Simulation summary

r2SCAN on HSE06 geometries gives substitutional Cr on the Ge site in rutile germanium(IV) oxide (charge -1, spin 3/2, about D2h symmetry, nucleus: Cr with 6 O at 1.94 to 1.97 Å, part of the defect and with the most spin) (remark: not checked against measurements) a C_Q(⁵³Cr) of 5.53 MHz. r2SCAN on HSE06 geometries predicts that the Cr interstitial in zincblende SiGe (F-43m, #216) (an ordered alloy, charge +1, spin 5/2, about Td symmetry, nucleus: Cr with 4 Si at 2.51 Å and 6 Ge at 2.81 to 2.82 Å, part of the defect and with the most spin) (remark: not checked against measurements) has a C_Q(⁵³Cr) of 0.00 MHz. r2SCAN on HSE06 geometries gives Cr on Ga's site in zinc-blende GaP (F-43m) (charge -2, spin 5/2, about Td symmetry, nucleus: Cr with 4 P at 2.40 Å, part of the defect and with the most spin) (remark: not checked against measurements) a C_Q(⁵³Cr) of 0.00 MHz. HSE06 gives Cr on Ti's site in rutile TiO2 (P42/mnm) (charge 0, spin 1, about C2 symmetry, nucleus: Cr with 6 O at 1.76 to 2.08 Å, part of the defect and with the most spin) (remark: not checked against measurements) a C_Q(⁵³Cr) of 31.6 MHz and an asymmetry of the EFG tensor of 0.12. HSE06 gives Cr on Al's site in wurtzite AlN (P63mc) (charge -2, spin 5/2, about C3v symmetry, nucleus: Cr with 4 N at 2.13 to 2.15 Å, part of the defect and with the most spin) (remark: not checked against measurements) a C_Q(⁵³Cr) of 2.67 MHz and an asymmetry of the EFG tensor of 0.00. HSE06 gives substitutional Cr on the Si site in sinoite (disilicon dinitride oxide) (charge 0, spin 1, about C1 symmetry, nucleus: Cr with 1 O at 1.73 Å and 3 N at 1.82 to 1.84 Å, part of the defect and with the most spin) (remark: not checked against measurements) a C_Q(⁵³Cr) of -4.20 MHz and an asymmetry of the EFG tensor of 0.68.